Calculated properties

| Formula | Case | Theory | Result |
|---|---|---|---|
| reaction of MoBr4 with HCOOH to form Mo(HCOO)Br3 and HBr in the gas phase | - | ωB97X-D3(BJ) | length of the reacting Mo–Br bond in the first reactant 2.36 Å; Mo–Br Mayer bond order in the first reactant (reacting bond) 1.17; Hirshfeld charge of Mo in the first reactant 0.49 e; H–O bond length (reacting bond, second reactant) 0.97 Å; H–O Mayer bond order in the second reactant (reacting bond) 0.95 |
| gas-phase MoBr4 + SiF2 → Mo(SiBrF2)Br3 insertion intermediate | S = 1, with both the original and the newly formed bonds | ωB97X-D3(BJ) | Mo–Br separation for the bond that undergoes scission in the reaction 2.56 Å; Mayer bond order (MBO) of the Mo–Br bond cleaved during the reaction 0.70; Mo-Si bond distance (bond that forms during the reaction) 2.41 Å; molybdenum-silicon bond order from Mayer analysis for the bond that the reaction forms 0.94; Si-Br bond distance (bond that forms during the reaction) 2.39 Å; silicon-bromine bond order from Mayer analysis for the bond that the reaction forms 0.71 |